transition-state theory on HSE06-D3(BJ)//r²SCAN+rVV10 gives the reaction Hf(MeCp)2Me(OMe) → Hf(MeCp)2(OMe)* + Me* (opening one of the surface's Si-O bonds; Hf(MeCp)2Me(OMe) = methoxo(methyl)bis(methylcyclopentadienyl)hafnium) on SiO2 (amorphous, Si-CH3 surface density 4.1/nm²) (in-plane cell area 1.45 nm², pressure of the gas 10 Pa) (remark: r2SCAN+rVV10 missed its lab check on sticking probabilities; a lower path may exist; may include the release of crowding strain; one patch of a glass that a learned potential made; the slab may have a lower form) an activation energy for reaction out of the adsorbed state from the Arrhenius equation at 250 °C of 2.12 eV, a log10 of the rate constant from the adsorbed state in s⁻¹ at 250 °C of -9.9, a common logarithm of the rate coefficient for the reverse process (per second) at 250 °C of -10.6 and a log10 of the reaction probability per impingement at T = 250 °C of -21.0.